First-principles data

Formula & Symmetry & Method & Result & measured \\
\hline
SnTe2Tl & I-42m & r²SCAN & magnetic moment per atom 0.00 μB per atom & - \\
Ag2Au5K2Rb & Cmmm & r²SCAN & crystallographic density D_x 8.29 g/cc; energy relative to competing phases 37 meV/atom; E_coh 2.77 eV per atom; density of states at the Fermi level 0.18 per eV per atom & - \\
TlReO4 & I41/a & r2SCAN+rVV10 & crystallographic density D_x 7.18 g/cc; E_coh 5.28 eV per atom & TlReO4 (phase not stated): density = 6.89 g/cm³ \\
Mn2FeSb & Cmcm & r²SCAN & magnetic moment per atom 2.47 μB per atom & - \\
F6MoW & P2_1/c & r²SCAN & E_f -2.40 eV per atom & - \\
Y2Fe6Co9Al2 & R-3m & r²SCAN & mean atomic volume 13.3 A^3/atom & - \\
B6Ni13Np2Rh8 & Fm-3m & r²SCAN & E_f -0.29 eV per atom & - \\
chalcopyrite CuGaS2 & I-42d & DD-r2SCANH with spin-orbit coupling & calculated energy band gap 2.24 eV & band gap = 2.4 eV (chalcopyrite, 300 K) \\